amorphous InGaZnO4 of low density (5.53 g/cm³), Ga atom (bonded to 4 O; 3.78 Å from the defect) at interstitial H (charge +1; as a hydroxyl; nearest metals In at 2.6 Å, In at 2.6 Å, Zn at 2.8 Å, Ga at 3.0 Å and Ga at 3.0 Å) / HSE06 on r2SCAN geometries (remark: such values missed their lab check; a learned potential made the glass) / ⁷¹Ga C_Q: -25.9 MHz
Si, arsenic interstitial defect, charge 0, spin 1/2, about Cs symmetry, nucleus: Si with 4 Si at 2.31 to 2.36 Å, 3.77 Å from the atom with the most spin, mean of 2 alike / PBEsol on HSE06 geometries (remark: the isotropic part lacks core polarization) / isotropic hyperfine constant a(²⁹Si): -37.2 MHz / anisotropic HF interaction constant b for ²⁹Si (defined by A∥ = a + 2b): -1.39 MHz
Mo(CH3NCH2)(N(CH3)2)3 adsorbed on Mo(321) / rev-vdW-DF2 (remark: some starts fell apart, so it may be short-lived) / nearest-neighbour distance from adsorbate Mo to surface Mo: 2.60 Å / nearest-neighbour C_ads–Mo_surf distance: 2.30 Å / nearest-neighbour N_ads–Mo_surf distance: 2.08 Å / longest Mo–N bond in the adsorbed species: 2.13 Å / longest C–N bond in the adsorbed species: 1.48 Å
pristine Co(0001), ordered monolayer of the alcohol C8H18O (R-OH → RO* + ½ H2, R = octyl), 5.44 molecules per nm², 2 per cell / rev-vdW-DF2 (remark: this kind of calculation missed its lab check; such tilts were far too large) / mean chain tilt from the substrate normal: 22.5 deg
SiO<sub>2</sub>(0001) (α-quartz, 9.7 geminal SiOH/nm²), etch step (*O)2SiF2 + NH3(g) → (*O)SiF2(NH2) + *OH (NH3 breaking the Si-O back bond), 1.44 nm² cell / transition-state theory on HSE06-D3(BJ)//r2SCAN+rVV10 with a CCSD(T) cluster correction (remark: r2SCAN+rVV10 missed its lab check on barriers; a higher saddle may lie on the way) / log₁₀ of the barrier-crossing rate (s⁻¹ per free site) from the gas phase at 250 °C and 1 Torr: -10.1 / log₁₀ of the barrier-crossing rate (s⁻¹ per free site) from the gas phase at 600 °C and 1 Torr: -5.5 / log10 of the forward rate constant (s⁻¹) at 25 °C, starting from the adsorbed reactant: -20.4 / log10 of the forward rate constant (s⁻¹) at 250 °C, starting from the adsorbed reactant: -7.0 / log10 of the forward rate constant (s⁻¹) at 600 °C, starting from the adsorbed reactant: 0.1
aqueous conversion of [Ce(HPO4)(H2O)8]⁺ (tricapped trigonal prismatic, doublet, ligand bound by 1 phosphoryl O, protonated at phosphoryl O) to [Ce(HPO4)(H2O)7]⁺ (dodecahedral, doublet, ligand bound by 1 phosphoryl O, protonated at phosphoryl O), balanced by liquid water; ligand, in any protonation state: phosphate / r2SCAN-D4/SMD//B3LYP-D4 with no outer waters (remark: not checked against measurements; Ce's f orbital was held fixed, which can move it by several kJ/mol) / standard Gibbs free energy change at 25 °C: -0.5 kJ/mol
*SiBrN(CH<sub>3</sub>)<sub>2</sub> → *SiN(CH<sub>3</sub>)<sub>2</sub> + *Br on C54-TiSi<sub>2</sub>(111) (Si-terminated) / r2SCAN+rVV10//rev-vdW-DF2 (remark: not checked against measurements) / ΔE<sub>rxn</sub> (species adsorbed separately): 0.29 eV
the reaction CCHCHCHC(C)CHC* → CCHC(C)CHCHCC* + H* on Ru(0001) / rev-vdW-DF2 / d<sub>TS</sub>(C-H), breaking bond: 1.46 Å / transition-state imaginary-mode wavenumber with immobile slab atoms, sign dropped: 814 1/cm / net Bader charge of the adsorbate at the transition state: -1.41 e / zero-point energy correction to the forward activation energy: -0.16 eV
1212-type TlSr<sub>2</sub>CaCu<sub>2</sub>O<sub>7</sub>, r2SCAN structure / HSE06 / ballistic conductance per unit area across the (001) plane: 0.0121 ×10¹⁵ S/m² / ballistic conductance per unit area across the (100) plane: 0.259 ×10¹⁵ S/m² / ballistic conductance per unit area across the (110) plane: 0.243 ×10¹⁵ S/m² / ballistic conductance per unit area across the (101) plane: 0.247 ×10¹⁵ S/m² / ballistic conductance per unit area across the (111) plane: 0.237 ×10¹⁵ S/m²
otherwise H-saturated Ge(110), reaction GeH3C4H9(g) → GeH2C4H9* + H* (dissociative adsorption) at two bonded surface atoms (bare Ge and bare Ge), 1.36 nm² cell / transition-state theory on HSE06-D3(BJ)//r2SCAN+rVV10 (remark: r2SCAN+rVV10 missed its lab check on barriers) / base-10 logarithm of the rate constant (s⁻¹) at 300 °C, with the adsorbed state as the initial state: 6.5 / base-10 logarithm of the rate constant (s⁻¹) at 400 °C, with the adsorbed state as the initial state: 7.5 / base-10 logarithm of the rate constant (s⁻¹) at 500 °C, with the adsorbed state as the initial state: 8.1
pristine Cu(111), surface Cu atom (bonded to 9 Cu, and to C and Ru of the adsorbate; 0.1 Å above the adsorbate-free surface's top heavy atom; one of 2 alike) beside reacted tricarbonyl(1,3-cyclohexadiene)ruthenium (split into C8H8O2Ru (on Cu) and CO (on Cu)), coverage 1.14 per nm² / r2SCAN+rVV10 (remark: other products may be lower) / min. Cu-Cu bond distance: 2.50 Å / length of the longest copper–copper bond: 2.59 Å / Cu–C bond length to the adsorbate: 2.21 Å / Cu–Ru bond length to the adsorbate: 2.66 Å
gaseous BMe2(O2CH), name: (formato)dimethylborane / ωB97M-V without VV10//ωB97X-D3(BJ) (remark: not checked against measurements) / static electronic polarizability (α<sub>xx</sub> + α<sub>yy</sub> + α<sub>zz</sub>)/3: 8.48 Å^3
initially bare monoclinic HfO2(-111), after replacing 1.5 O per nm² by 2 Cl each, 1.31 nm² cell / HSE06//r2SCAN+rVV10 / valence band maximum of the slab relative to vacuum: -8.03 eV / conduction band minimum of the slab relative to vacuum: -2.54 eV
bare alpha-Al<sub>2</sub>O<sub>3</sub> (0001), surface O atom (bonded to 3 Al, and to Al of the adsorbate; 0.2 Å below the adsorbate-free surface's top heavy atom; one of 3 alike) beside reacted AlMe2(OiPr) (split into C4H10AlO (on Al and O) and CH3 (on Al)), coverage 0.73 per nm² / r2SCAN on r2SCAN+rVV10 geometries (remark: other products may be lower) / ground-state QTAIM charge of O: -1.67 e / Q<sub>Bader</sub> of O (final state, incl. core-hole charge): -0.96 e / highest minus lowest initial-state O 1s core-level shift (CLS) among like atoms: 0.25 eV
bare W(110) surface, reaction [S]* + HfCpCl3 → Cl* + [S]Hf(C5H5)Cl2* (HfCpCl3 = trichloro(cyclopentadienyl)hafnium) at a full inhibitor layer of butanethiol (bound by BuSH → C4H9* + S* + ½ H2; 2.7 per nm²), 1.48 nm² cell / optB88-vdW//r2SCAN+rVV10 (remark: not checked against measurements) / energy change of reaction from isolated reactants to adsorbed products: -0.50 eV
β-Ga2O3 (space group C2/m), Mg on Ga's site, charge +1, spin 1, on the Ga site with 6 O at a mean 2.00 Å, about C1 symmetry, nucleus: Ga with 4 O at 1.82 to 1.90 Å, 4.3 Å from the atom with the most spin, mean of 2 alike / r2SCAN on HSE06 geometries (remark: the sign means little, as η is near 1) / ⁶⁹Ga nuclear quadrupole coupling eQV_zz/h: 24.8 MHz
non-crystalline Si<sub>3</sub>N<sub>4</sub> with 4.3 surface NH<sub>2</sub> and 4.3 surface NH per square nanometer, MoO2Cl2 adsorbed on a full inhibitor layer of acetylacetone (enol) (bound by Hacac + NH2* → C5H7O2* + NH3; 3.4 per nm²), 1.16 nm² cell / transition-state theory on optB88-vdW//r2SCAN+rVV10 (remark: not checked against measurements; one patch of a glass that a learned potential made; the slab has a lower form; with estimated vibrations) / Arrhenius desorption activation energy of the intact molecule at 400 °C: 0.86 eV / log10 of the rate coefficient for molecular desorption in s⁻¹ at 250 °C: 9.0 / log10 of the rate coefficient for molecular desorption in s⁻¹ at 400 °C: 10.9 / log10 of the rate coefficient for molecular desorption in s⁻¹ at 550 °C: 12.0
bcc Fe (space group Im-3m), Al on Fe's site / PBEsol (remark: the same calculation in RPBE missed its lab check) / isotropic elastic dipole (positive for lattice expansion): 2.1 eV
amorphous GaZnO_x (Ga/Zn = 1/5), O atom (neighbours Ga at 1.82 Å (which has 4 O), Ga at 1.89 Å (3 O), Zn at 2.22 Å (4 O), Zn at 2.35 Å (4 O); 3.77 Å from the defect) at an O vacancy holding one H (charge 0; as H on metal; the missing O was bonded to 2 Ga and 1 Zn; nearest metals Ga at 1.9 Å, Ga at 2.0 Å, Ga at 2.5 Å, Zn at 2.5 Å and Zn at 3.1 Å) / r2SCAN (remark: a learned potential made the glass; this form is never the stable one in HSE06) / spin-up minus spin-down s-electron count in the atomic PAW sphere: 0.002 electrons / p-electron spin moment of the atom within its PAW sphere: 0.061 electrons
polar orthorhombic (space group No. 29) ZrO<sub>2</sub> co-substituted with Al (6.25% of cation sites) and Y (6.25% of cation sites) plus compensating O-site vacancies (3.12% of O sites), stress-free, one quasi-random Zr28Al2Y2O62 cell / r2SCAN+rVV10 (remark: a more distorted form of the stress-free polar phase is lower) / cell volume per cation: 34.03 Å^3 / ⟨δ<sub>polar</sub>⟩ of the anions from fluorite sites: 0.234 Å
gaseous ReF3 / ωB97M(2)//PBE0-D3(BJ) / energy of the quintet relative to the triplet: 25.1 kJ/mol / E(BS singlet) − E(triplet): 36.5 kJ/mol